CdNi2Br6 (P-31m, #162) by LDA (remark: doubtful) -> harmonic mean of the directional hole effective masses 0.866 m_0
Cs2NaScCl6 double perovskite (Fm-3m), +2% biaxial strain in the (001) plane by HSE06 (remark: doubtful) -> harmonic mean of the directional hole effective masses 1.869 m_0
ZrMoWO8 (Cm, #8), external pressure of 12 GPa by revTPSS -> harmonic mean of the directional hole effective masses 1.734 m_0
Y3GaO6 (Cmc21, #36), external pressure of 10 GPa by HLE17 (remark: doubtful) -> harmonic mean of the directional hole effective masses 2.110 m_0
Cd4SSe2Te (Pmm2), at 2 GPa by r2SCAN (remark: doubtful) -> harmonic mean of the directional hole effective masses 0.265 m_0
Pb7STe6 (R-3m, #166) by PBEsol -> harmonic mean of the directional hole effective masses 0.111 m_0
Na3Sr3Sb2Bi (P-62m, #189) by rVV10+U+SOC -> harmonic mean of the directional hole effective masses 0.140 m_0
GaAl4B3As8 (Cm, #8) by PBEsol -> harmonic mean of the directional hole effective masses 0.196 m_0
C8H8OSe2 (P-1, #2), external pressure of 1 GPa by BEEF-vdW -> harmonic mean of the directional hole effective masses 2.264 m_0
CdAl2O4 (P21/m, #11), -1% isotropic strain within the (001) plane by r2SCAN (remark: doubtful) -> harmonic mean of the directional hole effective masses 0.971 m_0
Fr3KBr4 (Cmmm, #65), ε_[010] = +3%, uniaxial by PBEsol (remark: doubtful) -> harmonic mean of the directional hole effective masses 1.193 m_0
oldhamite (CaS) by PBEsol -> harmonic mean of the directional hole effective masses 0.477 m_0
RbYbS2 (P63/mmc, #194) by SCAN+rVV10 (remark: 4f levels left out) -> harmonic mean of the directional hole effective masses 0.643 m_0
AlSn2TaO6 (Fm-3m, #225) by PBEsol -> harmonic mean of the directional hole effective masses 0.352 m_0, median photon energy of the optical transitions 5.192 eV
Pb4Zn2Se5Te (P3m1, #156) by BEEF-vdW -> harmonic mean of the directional hole effective masses 0.741 m_0
RbKCdO2 (I4mm, #107) by LDA -> harmonic mean of the directional hole effective masses 2.081 m_0
Be2CuScTe4 (I-42m, #121) by TASK -> harmonic mean of the directional hole effective masses 0.811 m_0
Rb2GeBr2I2 (I4/mmm, #139), +1% isotropic strain within the (001) plane by PBEsol -> harmonic mean of the directional hole effective masses 0.172 m_0, strain energy 1.010 meV per atom, average in-plane stress (tensile positive) 0.436 GPa
SnPt2S3Se3 (P3m1) by rVV10 (remark: doubtful: the gap is so narrow that the bands may be inverted) -> harmonic mean of the directional hole effective masses 0.685 m_0
BeZn2SSe2 (Imm2, #44) by r2SCAN -> harmonic mean of the directional hole effective masses 0.375 m_0
C5FeSe5 (C2/c, #15), under biaxial strain of +2% in the (100) plane, other dimensions fixed by rVV10 -> harmonic mean of the directional hole effective masses 1.117 m_0, strain energy 1.401 meV per atom, average in-plane stress (tensile positive) 0.448 GPa
PbZn3SSe3 (Pmm2, #25), ε_[010] = +0.5%, uniaxial by r2SCAN (remark: doubtful) -> harmonic mean of the directional hole effective masses 0.483 m_0
Li3NbS2Se2 (Cmm2), +1.6% biaxial strain in the (100) plane by SCAN (remark: doubtful) -> harmonic mean of the directional hole effective masses 1.936 m_0
TiMnPtAl (F-43m, #216) by rSCAN -> harmonic mean of the directional hole effective masses 0.447 m_0